Calculated properties

triclinic GaIn3Se4 (P1)
functional: PET-MAD-S 1.6+D3(BJ) (machine-learned potential)
remark: doubtful: it relaxed to a cell whose proportions differ from the given one's by over 8%
average volume per atom: 26.4 A^3/atom

tetragonal O2Zr (P42/nmc), (100) surface plane, slab thickness = 5.4 Å
functional: PBE
E_vac − E_CBM: 2.27 eV
experiment: O2Zr (phase not stated): electron affinity = 2.5 eV

hexagonal MoTe2, neutral vacancy on the tellurium sublattice, 24-atom supercell, Mo-rich conditions
functional: MACE-MPA-0 (machine-learned potential)
remark: doubtful: it includes the strain energy of another functional's geometry
energy of formation: 1.77 eV

PtNi5 (C2/m)
functional: PBEsol
net spin moment: 0.60 μB per atom

BiNbC2 (R3m), sheet, 2 layers
functional: PBE+D3(BJ)
remark: doubtful
E_vac − E_F: 5.70 eV

CaGa2 (P63/mmc), (10-10) surface, 15.3 Å film
functional: r2SCAN
E_vac − E_F: 4.63 eV

alpha-B2Mo, (10-11) surface plane, slab thickness = 10.2 Å
functional: PBEsol
E_vac − E_F: 5.00 eV

tetragonal CuO2Pb (P4mm)
functional: LDA
remark: doubtful
DOS near E_F (about ±0.2 eV): 0.269 states/eV per atom

tetragonal MoO12Re3 (P4/mmm), neutral vacancy on the oxygen sublattice (site 4 of 4), 32-atom supercell
functional: r²SCAN+rVV10
DOS near E_F (about ±0.4 eV): 0.256 states/eV per atom

tetragonal HfO4Si (I-4m2), at a (001) biaxial strain of +1%, indices referred to the ordered structure's axes
functional: PBE
lattice parameter along the a axis: 5.888 Å
lattice constant c: 8.240 Å

Nb2CN (P3m1), (11-20) surface, 4.9 Å film
functional: PBEsol
DOS near E_F (about ±0.2 eV): 0.362 states/eV per atom

cubic Cd4Se3Te (P-43m)
functional: SevenNet-l3i5 (machine-learned potential)
bulk elastic modulus: 41 GPa

Cs3BrI2 (Cmmm), (100) surface, 12.6 Å film
functional: MACE-MPA-0 (machine-learned potential)
surface energy per unit area: 0.14 J/m2

tetragonal Hf4N3 (I4/mmm), (100) surface plane, slab thickness = 6.7 Å
functional: PBEsol
E_vac − E_F: 2.81 eV

rhombohedral Al2O3 (R3m), lead at the aluminum position (6-fold site), 1 of 14 replaced
functional: r²SCAN+rVV10
total spin magnetic moment of the cell: 1 Bohr magnetons
largest single-site spin moment (m_max): 0.251 Bohr magnetons

cubic BaHf2O6Sr (Fm-3m)
functional: MACE-MPA-0 (machine-learned potential)
Poisson's ratio (Voigt–Reuss–Hill average): 0.247
v_L (polycrystal): 6.158 km s⁻¹
transverse wave speed c_T in a polycrystalline solid: 3.569 km s⁻¹
Debye characteristic temperature from elastic data: 483.2 K